EAM (force field) predicts that Fe5Al6 (Immm) has a lowest q = 0 optical phonon frequency ν_opt (minus sign if imaginary) of -39.92 cm^-1. v2-sregTM predicts that Co4PtPd2Ni3 (P4mm) (10 GPa) has a mean density of states in a window of roughly ±0.2 eV centred on EF of 0.974 states/eV per atom, a spin polarization ratio near the Fermi energy of -64.02 % and a maximum atom-resolved spin moment of 1.859 Bohr magnetons. PBEsol gives α-Sr2VO4 (I4/mmm) (biaxially strained by +1.5% in the (001) plane) a magnetization M of 0.12 μB per atom. HSE06 gives LiIn5S4Se4 (P-42m) a theoretical Eg^dir of 2.134 eV.